ωB97M-V//ωB97X-D3(BJ) run on the gas-phase protolysis Rh(MeCp)(chd) + HI → Rh(chd)I + MeCpH, MeCpH: 1-methylcyclopentadiene, chd: 1,3-cyclohexadiene (remark: this method missed its lab check on activation energies; the saddle lies below the separated products) finished: activation enthalpy at 298 K (from separated reactants, singlet path) = 56.6 kJ/mol
r²SCAN-D4//ωB97X-D3(BJ) run on ligand-exchange pathway from Ta(CH3)3Cl2 + GeH4 to TaH(CH3)2Cl2 + GeH3CH3 in the gas phase (remark: not checked against measurements) finished: activation enthalpy at 298 K (from separated reactants, singlet path) = 142.7 kJ/mol